Simulation summary

RPBE//rev-vdW-DF2 gives TaCl4 adsorbed on N-terminated ε-TaN(10-11) (remark: the same calculation in rev-vdW-DF2 missed its lab check) an adsorption energy, with more negative values meaning stronger binding of -3.26 eV and an E_form (ref. Ta(s), HCl(g), H2(g)) of -5.63 eV.
ωB97M-V//r²SCAN+rVV10 gives HCl adsorbed on low-cristobalite SiO2(101) with a surface NH2 density of 4.9 nm⁻² (non-dissociative adsorption, θ = 0.61 nm⁻²) (remark: not checked against measurements; the surface is metastable, as it has a lower form; at best metastable, as a reacted form is lower in r2SCAN+rVV10) an E_ad (negative values indicate attraction to the surface) of -0.41 eV.